First-principles data

Task: estimate the B3LYP-D4/C-PCM result for the aqueous cleavage of the Ge-Si bond of GeH2(SiH3)-SiH3 (a cluster model of SiGe) by HF (4 further explicit waters, etchant at 1 mol/L, direct path with no adduct) (remark: this method missed its lab check; ωB97M-V's barriers for Ge and SiGe are far above those from measured etch rates).
Answer: G(top) − G(bottom) at 25 °C for the two points that set the ωB97M-V barrier 180.1 kJ/mol

Task: estimate the RPBE//rev-vdW-DF2 result for NH3* → NH2* + H* on Si/Ti-terminated Ti5Si3(0001) (remark: the program warned about an electronic state).
Answer: barrier height from the adsorbed reactant to the transition state 0.93 eV and apparent activation barrier, referenced to the gas-phase reactant 0.10 eV